DFT results

r2SCAN gives an In atom (with a share of the trapped electrons; neighbours O at 2.14, 2.14, 2.23, 2.56 and 2.62 Å; nearest metal In at 3.05 Å; 1.74 Å from the defect) at an O vacancy with one H 2.0 Å away (charge -1; as H on metal; the missing O was bonded to 3 In; the metals nearest to the vacant site are In at 1.7 Å, In at 1.7 Å, In at 2.2 Å, Ga at 3.6 Å and Ga at 3.6 Å) in amorphous oxide with a metal composition of In:Ga:Zn = 3:1:2 (remark: not checked against measurements; a learned potential made the glass; metals trap two of the electrons, and in HSE06 such forms are almost never as stable as charge +1; without the cell's charged background, about 0.2 eV higher per unit of positive charge; with the core hole its sign may differ) an initial-state In 1s core-level binding energy shift relative to the In average in the defect-free film of 0.16 eV and an In 1s binding energy shift in the initial-state approximation, relative to the same atom without the defect of 0.31 eV.

PBE0-D3(BJ)/SMD//B3LYP-D4 gives Ge–Ge bond rupture on HF2⁻ attack in aqueous medium (germanium represented by the cluster Ge(GeH3)(OH)2–GeH3) (1 extra explicit H2O, 1 M etchant, associative mechanism) (remark: this method missed its lab check; with so few waters the separated reactants lie too high, so the etchant seems too reactive) a relative Gibbs energy of the post-reaction complex (25 °C, separated reactants as zero) of 9.6 kJ/mol.

HSE06 on r2SCAN geometries gives an O atom (bonded to 2 Ga and 1 Zn; 3.01 Å from the defect) at an O vacancy (charge +2; the missing O was bonded to 1 In, 1 Ga and 2 Zn; nearest metals In at 2.2 Å, Zn at 2.3 Å, Ga at 2.5 Å, Zn at 2.6 Å and In at 3.6 Å) in amorphous In-Ga-Zn oxide (In:Ga:Zn = 3:2:1) (remark: such values missed their lab check; a learned potential made the glass; includes a lasting rearrangement of the glass) a ¹⁷O quadrupolar coupling constant C_Q of 6.31 MHz.

HSE06 ΔSCF on r2SCAN+rVV10 geometries predicts that a surface Hf atom (bonded to 4 O, and to 2 F of the adsorbate; 0.8 Å below the adsorbate-free surface's top heavy atom) beside reacted SiF4 (split into F3Si (on Hf and O) and F (on Hf)) on clean (001)-oriented monoclinic HfO2 surface (adsorbed at an areal density of 0.95/nm²) (remark: its lab check passed, but had no case like this; the surface is metastable, as it has a lower form; other products may be lower; less sure for a transition metal in a compound) has a binding energy offset of the hafnium 4f7/2 photoemission peak from the substrate's own peak of 0.33 eV.

r2SCAN predicts that an O atom (bonded to 4 In; 3.30 Å from the defect) at an O vacancy holding one H (charge +1; as H on metal; the missing O was bonded to 4 In; nearest metals In at 2.0 Å, In at 2.4 Å, In at 2.5 Å, In at 2.6 Å and In at 3.4 Å) in amorphous In2O3 (remark: not checked against measurements; a learned potential made the glass; without the cell's charged background, about 0.2 eV higher per unit of positive charge; with the core hole its sign may differ) has an initial-state O 1s core-level binding energy shift relative to the O average in the defect-free film of 0.02 eV and an O 1s binding energy shift in the initial-state approximation, relative to the same atom without the defect of -0.06 eV.

RPBE//rev-vdW-DF2 predicts that CH2OH on Rh(111) in the presence of preadsorbed EtCp (1.9 ligands/nm²) (1.57 nm² surface supercell) (remark: the same calculation in rev-vdW-DF2 missed its lab check on clean surfaces; the clean surface's cell may differ in width) has an adsorption energy penalty vs. the clean surface (positive = weaker binding) of 0.12 eV.

HSE06 on r2SCAN geometries predicts that an O atom (bonded to 2 In and 1 Zn; to 3 In and 1 Zn without the defect; 3.26 Å from the defect) at an O vacancy (charge 0; the missing O was bonded to 2 In and 2 Zn; nearest metals In at 1.7 Å, Zn at 2.1 Å, Zn at 2.4 Å, In at 2.6 Å and Zn at 3.2 Å) in a-InZnO (In:Zn = 1:2) (remark: such values missed their lab check; a learned potential made the glass; it may ionize in a larger cell; the sign means little, as η is near 1) has a ¹⁷O quadrupolar coupling constant C_Q of 1.92 MHz.

PBE0-D3(BJ)//ωB97X-D3(BJ) predicts that gaseous ScCl2(OSiMe3) (name: dichloro(trimethylsiloxo)scandium) (remark: not checked against measurements) has an IP_vert of 9.93 eV, an adiabatic IP of 9.19 eV, a vertical electron affinity of 1.11 eV, an adiabatic electron affinity EA_ad of 1.39 eV and an anion VDE of 1.74 eV.

DD-PBE0 + transition-state theory with r2SCAN prefactors predicts that amorphous indium yttrium oxide (In:Y = 5:1 in atomic ratio) with interstitial hydrogen (mean of the values at the individual sites) (remark: a learned potential made the glass; not checked against measurements; in r2SCAN it would probably ionise first at some sites) has an order of magnitude (log10) of the per-second rate of the lowest-barrier H hop among the metals at 100 °C, charge state -1 of 2.1, an order of magnitude (log10) of the per-second rate of the lowest-barrier H hop among the metals at 250 °C, charge state -1 of 5.2 and an order of magnitude (log10) of the per-second rate of the lowest-barrier H hop among the metals at 400 °C, charge state -1 of 6.9.

HSE06 predicts that Ir on Al's site in MgAl2O4 spinel (Fd-3m) (remark: this charge state isn't settled) has a dNN(Ir–O) at q = +2 of 1.93 Å, a magnitude of the Ir displacement from its lattice site for defect charge +2 of 0.00 Å, a dNN(Ir–O) at q = +1 of 1.98 Å, a magnitude of the Ir displacement from its lattice site for defect charge +1 of 0.00 Å, a dNN(Ir–O) at q = 0 of 2.04 Å and a magnitude of the Ir displacement from its lattice site for defect charge 0 of 0.01 Å.

DD-PBE0 on HSE06 geometries gives N_{O} in ZrSiO4 (I41/amd) (+2 charge state, S = 1/2, symmetry close to C1) (remark: a lower, rearranged state exists) a net unpaired spin on all nitrogen atoms combined of 0.81 electrons, a net unpaired spin on all oxygen atoms combined of 0.19 electrons, a net unpaired spin on all silicon atoms combined of 0.01 electrons and a net unpaired spin on all zirconium atoms combined of 0.00 electrons.

DD-r2SCAN gives Cr_{Ti} in anatase (TiO2) (net magnetization 2 μB (q = +2), 1 μB (q = +1)) (remark: the same atoms are lower as another defect; the spin is unsure; the host also self-traps holes; such values missed their lab check) a vertical absorption energy for exciting a valence band electron to the defect at charge +2 of 2.29 eV.

rev-vdW-DF2 gives gaseous Sc(C11H20NO2)3 (C11H20NO2 has SMILES COCCN=C(C)C=C([O-])C(C)(C)C) (derived from a hypothetical crystal (space group P-1, 2 formula units per primitive cell) with the packing of the Er analogue) a dipole moment μ of 2.35 D, a mean bond length ⟨d(Sc–O)⟩ of 2.233 Å and a mean bond length ⟨d(Sc–N)⟩ of 2.309 Å.

r2SCAN + Kubo-Greenwood on PBEsol geometries predicts that randomly distributed Mo_Ti substitutional defects in titanium nitride TiN (Fm-3m) (Ti-site fraction 24%, overall site fraction 12.0/100, no phonons, direction-averaged) has a residual resistivity ρ0 of 120 μΩ-cm and a residual resistivity per unit defect concentration of 10 μΩ cm per % of sites.

r2SCAN predicts that Al0.75Sc0.25N in the NaCl (B1) structure containing 2.08% magnesium and 2.08% zirconium on the metal sites (σ = 0, single SQS configuration, Al34Sc12ZrMgN48) (remark: not checked against measurements) has a cell length a of 4.197 Å.

PBEsol on HSE06 geometries predicts that the Zr_{Al}-Ca_{Al} associate in corundum (Al2O3) (charge +1, spin 1/2, about C1 symmetry, nucleus: Al with 6 O at 1.85 to 1.98 Å, 1.87 Å from the atom with the most spin) (remark: the isotropic part lacks core polarization) has a ²⁷Al Fermi contact coupling A_iso of -9.62 MHz and a b(²⁷Al) = (A∥ − A_iso)/2 of 0.61 MHz.

rev-vdW-DF2//r2SCAN+rVV10 gives pristine a-InGaZnO4 after substitution of S for 7.7 O/nm² (surface unit cell of 1.16 nm²) (remark: a rebuilt layer, which a real surface needn't reach; one patch of a glass that a learned potential made; the slab may be too thin) a vacuum level shift relative to the unmodified surface, referenced to the electrostatic potential deep in the slab of 0.40 eV.

r2SCAN predicts that an In atom (with a share of the trapped electrons; neighbours O at 2.14, 2.19, 2.23 and 2.35 Å; nearest metal Zn at 2.53 Å; 2.51 Å from the defect) at interstitial H (charge -1; as a hydroxyl; nearest metals Zn at 2.3 Å, Zn at 2.4 Å, Zn at 2.5 Å, In at 2.5 Å and Zn at 2.8 Å) in amorphous oxide with a metal composition of In:Ga:Zn = 5:1:6 (remark: a learned potential made the glass; it may ionize in a larger cell; metals trap two of the electrons, and in HSE06 such forms are almost never as stable as charge +1) has a number of s electrons gained within the atom's sphere on introducing the defect of 0.15.

r2SCAN on HSE06 geometries gives Bi on Si's site next to a vacancy of Si in diamond cubic Si (Fd-3m) (charge -1, spin 1, about C3v symmetry, nucleus: Si with 3 Si at 2.34 Å and 1 Bi at 2.71 Å, 4.51 Å from the atom with the most spin, mean of 3 alike) (remark: the isotropic part lacks core polarization) a ²⁹Si isotropic hf coupling (Axx + Ayy + Azz)/3 of -17.2 MHz and a b(²⁹Si) (A∥ = a + 2b) of -3.53 MHz.

RPBE//r2SCAN+rVV10 gives the reaction O-Ni(iPr-amd)* + H2 → O-NiH* + HiPr-amd (co-reactant's ligand exchange; following O-H* + Ni(iPr-amd)2 → O-Ni(iPr-amd)* + HiPr-amd; the grafted Ni is bonded to one O and one OH of the surface; iPr-amd = N,N'-diisopropylacetamidinato) on α-cristobalite SiO2(101) with single silanols (one OH per surface Si) at 4.9 per nm² (surface cell area 1.63 nm²) (remark: r2SCAN+rVV10 missed its lab check on barriers; a spin crossing wasn't calculated; the reference surface isn't in its lowest form; the reference surface relaxed to a lower form; the saddle may be that of another motion; the surface has already gained unpaired spins) an activation energy from the adsorbed state of 0.62 eV.

RPBE//rev-vdW-DF2 gives Ti(N(CH3)2)3Cp adsorbed on Si-terminated C54-TiSi2(111) precovered with 3.3 N(CH3)2 per nm² (1.82 nm² surface supercell) (remark: the same calculation in rev-vdW-DF2 missed its lab check on clean surfaces) a formation energy relative to gas-phase Ti(N(CH3)2)3Cp of 0.44 eV.

ωB97M(2) with measured sublimation enthalpies gives the reaction MoO2I2(g) + 2 NH3(g) → Mo(s) + H2(g) + I2(g) + N2(g) + 2 H2O(g) (remark: the same calculation in ωB97M-V missed its lab check) a 298 K reaction enthalpy of 1.21 eV.

r2SCAN with semicore states gives an O atom (bonded to 2 Ga and 1 Zn at 1.79 to 1.94 Å) in a-GaZnO (Ga:Zn = 1:1) (defect-free, melt-quenched sample 4) (remark: such values missed their lab check; a learned potential made the glass) a ¹⁷O quadrupolar coupling constant C_Q of 5.47 MHz.

harmonic transition-state theory on optB88-vdW//rev-vdW-DF2 predicts that the reaction RuCl2(CO)3* → RuCl2(CO)2* + CO* on Ru/Si-terminated CsCl-type RuSi(110) precovered with 6.2 CH3 per nm² (0.97 nm² cell) (remark: the same calculation in rev-vdW-DF2 missed its lab check on clean surfaces' barriers; the surface itself rearranges; the layer rearranges into a higher form than its reference, and a lower one may exist; an adsorbed state may be short-lived; may be too fast, as any rise to the separated fragments isn't counted) has a lg(k_fwd/s⁻¹) at 200 °C of 6.5, a lg(k_fwd/s⁻¹) at 300 °C of 7.6 and a lg(k_fwd/s⁻¹) at 400 °C of 8.4.